1. cubic copper aluminate (CuAl$_2$O$_4$) (Fd$\bar{3}$m, no. 227), +1% [001] uniaxial strain: PBEsol+D3(BJ) computed bandgap 0.0 eV
2. monoclinic calcium magnesium vanadium oxide CaMgV$_2$O$_7$ (C2, no. 5): r²SCANh computed direct band gap 4.522 eV